Within r2SCAN meta-GGA, the indium boride In₂B₃ (#11) is found to have a net magnetic moment μ of 0.00 μB per atom.
The (11-2) surface of BiFeMoSbO7 (Cc) was studied in r2SCAN+rVV10, where its specific surface energy equals 0.70 J/m^2.
Pd3Si (I-4) was studied in r2SCAN meta-GGA, where its ρ_calc equals 10.08 g/cc, its decomposition energy ΔE_d (compound minus competing phases) equals 27 meV per atom, its cohesive energy of the solid equals 4.82 eV per atom and its total DOS at the Fermi energy equals 0.41 per eV per atom. Experiment gives Pd3Si (Pnma) a density of 10.118 g/cm³ (X-ray).
the zirconium tin oxide Zr₂SnO₆ (#136) was studied in r2SCAN+rVV10, where its mean atomic volume equals 12.6 A^3/atom.